Calculated properties

Formula & Space group & Case & Functional & Remark & CQ(¹⁴N) [MHz] \\
\hline
wurtzite AlN & P63mc & vacancy of Al next to interstitial H, charge -1, spin 1/2, about Cs symmetry, nucleus: N with 3 Al at 1.80 to 1.82 Å, 3.36 Å from the atom with the most spin, mean of 2 alike & DD-PBE0 on HSE06 geometries & the sign means little, as η is near 1 & -0.47 \\